DFT results

[r2SCAN] HfZr2Pd (P4/mmm), Ni substituting for Pd, 1 in 8: substitution energy E_sub = 0.9 eV